{"compound": "gas-phase reaction Hf(CH3CH(CH3)O)4 + SiH3NHSiH3 → Hf(CH3CH(CH3)O)3(N(SiH3)2) + CH3CH(CH3)OH", "system": "second reactant: a molecular model of an imide bridge; surface modeled: silicon nitride", "method": "ωB97M-V//ωB97X-D3(BJ)", "remark": "not checked against measurements", "enthalpy of reaction at 298 K [kJ mol⁻¹]": 38.3, "ΔrG(100 °C, 1 bar) [kJ mol⁻¹]": 41.6, "ΔrG(200 °C, 1 bar) [kJ mol⁻¹]": 41.5, "ΔrG(300 °C, 1 bar) [kJ mol⁻¹]": 41.2, "ΔrG(400 °C, 1 bar) [kJ mol⁻¹]": 40.8}